Simulation summary

We ran ωB97X-D3(BJ) on the gas-phase adduct of SiF(OH)₃ with H₂O preceding protonolysis to Si(OH)₄ and HF (singlet) and found that its r(Si–F) of the scissile bond is 1.59 Å, its bond order (Mayer) of the Si–F bond broken on going from reactants to products is 1.14, its r(H–O) of the scissile bond is 0.97 Å, its bond order (Mayer) of the H–O bond broken on going from reactants to products is 0.98, its Si-O bond distance (bond that forms during the reaction) is 3.43 Å and its MBO of the Si–O bond that forms in the reaction is 0.03.
We ran ωB97X-D3(BJ) on an intermediate of the gas-phase ligand exchange PtF6 + SiH2I2 → PtF5I + SiH2FI (triplet, whose only reacting bonds are the old Pt-F and the new Si-F) and found that its Si-F bond distance (bond that forms during the reaction) is 1.69 Å and its MBO of the Si–F bond that forms in the reaction is 0.80.
We ran ωB97X-D3(BJ) on the transition state for conversion of SiF₂(OH)₂ and H₂O into SiF(OH)₃ and HF by homogeneous vapor-phase protonolysis (singlet path) and found that its breaking Si–F bond length is 2.04 Å, its Mayer bond order of the scissile silicon–fluorine bond is 0.48, its breaking H–O bond length is 1.10 Å, its Mayer bond order of the scissile hydrogen–oxygen bond is 0.63, its interatomic distance R(Si-O) of the incipient bond is 1.79 Å and its forming-bond Si-O Mayer BO is 0.80.
When the second intermediate in the aqueous cleavage of the Si-F bond of Si(OH)3-F by acid hydrolysis with H3O⁺ (6 further explicit waters, etchant at 1 mol/L, associative path; at this point: adduct) is calculated with B3LYP-D4/C-PCM, the distance between the central Si and the leaving F is 1.771 Å.
When the transition state for gas-phase ligand exchange between AlF₃ and SiH(CH₃)₃ to give AlHF₂ and SiF(CH₃)₃ (singlet path) is calculated with ωB97X-D3(BJ), the interatomic distance R(Si-F) of the incipient bond is 2.01 Å and the forming-bond Si-F Mayer BO is 0.40.
When the second transition state in the aqueous cleavage of the Si-F bond of Si(OH)3-F by OH⁻ (6 further explicit waters, etchant at 1 mol/L, associative path; at this point: Si-F breaks) is calculated with B3LYP-D4/C-PCM, the distance between the central Si and the leaving F is 2.300 Å and the magnitude of the imaginary frequency ν‡ is 187 cm^-1.
When the transition state of the gas-phase ligand exchange RhF6 + SiH3N(CH3)2 → Rh(N(CH3)2)F5 + SiH3F (quartet path) is calculated with ωB97X-D3(BJ), the interatomic distance R(Si-F) of the incipient bond is 1.64 Å and the forming-bond Si-F Mayer BO is 0.88.